Calculated properties

Task: estimate the PET-MAD-S 1.6+D3(BJ) (machine-learned potential) result for Br$_2$ClIPdRb$_2$ (space group Amm2).
Answer: isotropic aggregate V$_S$ 1.479 km/s and elastic Debye temperature θ$_D$ 147.2 K

Task: estimate the hybrid DFT (HSE06) result for a Li atom occupying a Hg lattice site (LiHg) in HgS$_2$SeZn$_2$ (space group P3m1) (1 in 4).
Answer: computed width of the largest electronic gap close to E$_F$ 1.995 eV and computed occupied-unoccupied gap 0.000 eV

Q: What does MACE-MPA-0 (machine-learned potential) give for the BaSrTe$_2$(110) surface (space group P4/mmm) (13.6 Å film)?
A: The surface formation energy is 0.2 J/m^2.

Task: estimate the hybrid DFT (HSE06) result for a Rb atom occupying a Cs lattice site (RbCs) (10-fold site) in CsHP (space group P1) (1 in 12).
Answer: substitution energy E$_{sub}$ 0.1 eV

Q: What does DFT (r2SCAN) give for a Mn atom occupying a Pt lattice site (MnPt) in Cu3Au-type Cu$_3$Pt (1 in 8)?
A: The density of electronic states g(E) within roughly 0.4 eV on either side of the Fermi level is 0.359 states/eV per atom, the spin polarization ratio near the Fermi energy is -9.50 %, the net μ$_{spin}$ per cell is 4.74 μB and the largest atomic spin magnetic moment is 4.132 μB.

Task: estimate the r2SCAN+D3(BJ) result for HfS$_6$Zr$_2$ (space group P$\bar{3}$1m).
Answer: formation energy per atom -1.9 eV/atom

Q: What does hybrid DFT (HSE06) give for the N$_2$TaY(11$\bar{2}$0) surface (space group P6$_3$/mmc) (7.9 Å film) (remark: doubtful: it includes the strain energy of another functional's geometry)?
A: The surface formation energy is 2.4 J/m^2.

Task: estimate the DFT-PBEsol result for the MnSbTi(100) surface (space group P4/nmm) (6.1 Å film) (remark: doubtful).
Answer: computed VBM–CBM gap 0.0 eV

Task: estimate the hybrid DFT (HSE06) result for the HfMoN$_4$Ti$_2$(11$\bar{2}$0) surface (space group P$\bar{3}$m1) (7.3 Å film).
Answer: WF 3.4 eV

Q: What does SG4 give for a neutral Mo-on-Nb antisite (MoNb) in Mo$_5$Nb (space group C2/m) (36-atom cell, Nb-rich) (remark: doubtful: it includes the strain energy of another functional's geometry)?
A: The formation energy is 0.4 eV.

Task: estimate the DFT (LDA) result for the AgMnZn(110) surface (space group P4/nmm) (3.9 Å film).
Answer: WF 4.7 eV

Task: estimate the DFT-PBEsol result for a (100) thin film of Ag$_3$Au$_4$Pd (about 10 Å thick ({110} on the underlying tetragonal axes)).
Answer: density of electronic states g(E) within roughly 0.2 eV on either side of the Fermi level 0.276 states/eV per atom